Calculated properties

At the r²SCAN-D4//ωB97X-D3(BJ) level, the gas-phase dissociative electron attachment e⁻ + 4-ClC6H4NH2 → C6H6N⁻ (SMILES Nc1cc[c]cc1) + Cl (parent molecule: 4-chloroaniline) (remark: not checked against measurements) shows a 0 K thermochemical threshold energy of 3.30 eV. According to DD-PBE0, oxygen interstitial (O_i) in a-In-Ga-Zn-O with In:Ga:Zn = 3:2:1 (at a site where it rests at charge 0 as a peroxide ion, with O bonded to Zn at 2.10 Å, In at 2.13 Å, In at 2.37 Å, and O bonded to Ga at 2.08 Å, In at 2.27 Å, In at 2.58 Å) (remark: a learned potential made the glass; not checked against measurements, and a related check on crystals missed; one site in one model) has a (0/2-) level's depth below the conduction band minimum of 1.11 eV and a (0/2-) level relative to the valence band maximum of 1.93 eV. At the harmonic transition-state theory on RPBE//rev-vdW-DF2 level, the elementary step MoN(CO)₂* + * → Mo(CO)₂* + N* on Mo(110) shows a log10(k_f/s⁻¹) at 200 °C of 4.3, a log10(k_f/s⁻¹) at 300 °C of 5.8, a log10(k_f/s⁻¹) at 400 °C of 6.8 and a base-10 logarithm of the per-site reverse rate constant in s⁻¹ at 300 °C and unit coverages of 7.3. According to r2SCAN, an In atom (bonded to 5 O; 2.74 Å from the defect) at an O vacancy holding one H (charge +1; as H on metal; the missing O was bonded to 2 In and 2 Ga; nearest metals Ga at 1.8 Å, Ga at 2.2 Å, In at 2.3 Å, In at 2.7 Å and Ga at 3.5 Å) in In-Ga-O in the amorphous phase (In:Ga at. ratio 1:2) (remark: such values missed their lab check, which had only other elements; a learned potential made the glass; includes a lasting rearrangement of the glass) has a ¹¹⁵In quadrupole coupling C_Q (eQV_zz/h) of 479 MHz and a quadrupolar asymmetry parameter η_Q of 0.65. According to r²SCAN + a Boltzmann size-effect model, NiSi in Pmmn ((110) top surface, current in that plane and perpendicular to [1-10], single crystal with fully diffuse surfaces, with the a axis shorter than b) (remark: not checked against measurements; its bulk resistivity comes from a calculation that missed its lab check) has a film resistivity ρ at t = 5 nm, T = 295 K of 13.6 μΩ cm, a film resistivity ρ at t = 10 nm, T = 295 K of 10.5 μΩ cm and a film resistivity ρ at t = 20 nm, T = 295 K of 8.74 μΩ cm. At the binary-encounter-Bethe (BEB) theory on Hartree-Fock orbitals with an ωB97M-V threshold level, gaseous SnH2(vinyl) (name: dihydrido(vinyl)tin) (remark: not checked against measurements) shows a total EI cross section (8 eV) of 0.0488 Å², a total EI cross section (10 eV) of 0.445 Å², a total EI cross section (12 eV) of 1.03 Å², a total EI cross section (15 eV) of 2.50 Å², a total EI cross section (20 eV) of 4.80 Å² and a total EI cross section (30 eV) of 7.81 Å². At the PBE0-D3(BJ) level, gaseous GeH3F shows a R(Ge-H), central atom-ligand of 1.524 angstrom, a R(Ge-F), central atom-ligand of 1.739 angstrom, an IAO net atomic charge on the central germanium atom of 0.86 e and a Bader partial charge on the Ge centre of 1.73 e. At the HSE06 on r²SCAN geometries level, an O atom (bonded to 2 In and 1 Ga; 3.29 Å from the defect) at interstitial H (charge -1; as a hydroxyl; nearest metals Ga at 2.3 Å, Ga at 2.5 Å, In at 2.7 Å, In at 2.9 Å and Ga at 2.9 Å) in amorphous InGaZnO4 (cooled at 3 K/ps) (remark: such values missed their lab check; a learned potential made the glass; it may ionize in a larger cell; metals trap two of the electrons, and in HSE06 such forms are almost never as stable as charge +1; includes a lasting rearrangement of the glass) shows a nuclear quadrupole coupling constant C_Q of ¹⁷O of 4.99 MHz. At the harmonic transition-state theory on optB88-vdW//rev-vdW-DF2 level, the surface reaction SiCl₂_ads → SiCl_ads + Cl_ads on Ti₅Si₃(0001), Si/Ti termination (remark: the same calculation in rev-vdW-DF2 missed its lab check on barriers; the program warned about an electronic state; the barrier may be too low, as DFT didn't follow the whole path; the saddle is mainly another motion than the bond's breaking) shows a log10(k_f/s⁻¹) at 200 °C of 6.7, a log10(k_f/s⁻¹) at 300 °C of 7.8, a log10(k_f/s⁻¹) at 400 °C of 8.6, a base-10 logarithm of the per-site reverse rate constant in s⁻¹ at 300 °C and unit coverages of 0.3 and a log10 of the reaction probability per incident gas molecule at 300 °C of 0.0. At the HSE06 (partly with r²SCAN force constants) + T-matrix and Boltzmann transport level, silicon-site lithium in 4H-SiC (4H polytype, quasi-cubic (k) Si site, neutral, 3 unpaired electrons, 1e20 defects/cm³) (remark: the same calculation in r2SCAN missed its lab check; leaves out scattering by the defect's spin or reorientation; the change in the bonds probably reaches beyond the atoms calculated; from a small supercell, whose images affect the defect strongly) shows an average phonon-defect scattering rate at 2 THz due to the mass difference only of 0.039 ns⁻¹, an average phonon-defect scattering rate at 3 THz due to the mass difference only of 0.19 ns⁻¹, an average phonon-defect scattering rate at 4 THz due to the mass difference only of 0.58 ns⁻¹, an average phonon-defect scattering rate at 6 THz due to the mass difference only of 2.7 ns⁻¹, an average phonon-defect scattering rate at 8 THz due to the mass difference only of 10 ns⁻¹ and an average phonon-defect scattering rate at 12 THz due to the mass difference only of 64 ns⁻¹. According to r2SCAN, a free-standing 0.96 nm diameter [100] nanowire of TiN in Fm-3m (32 atoms per repeat, as Ti16N16) (remark: magnetic here, unlike the bulk, perhaps spuriously; its moments gain little, and may vanish with more k-points) has a largest atomic moment, m_max of 0.26 μB, a minimum local magnetic moment (negative if antiparallel to the largest) of -0.02 μB and a Σμ_i over all atoms in the 32-atom cell of 1.25 μB. At the PBEsol ΔSCF on r²SCAN+rVV10 geometries level, a Ga atom (bonded to 3 F, and to O of the surface) of intact adsorbed GaF3 on hydroxylated α-Al₂O₃ (0001) facet with bridge-bonded OH at a surface concentration of 15.3/nm² (coverage 0.73 per nm²) (remark: not checked against measurements) shows a shift in Ga 2p3/2 core ionisation energy relative to gallium attached to 3 F in GaF₃ gas of -4.03 eV.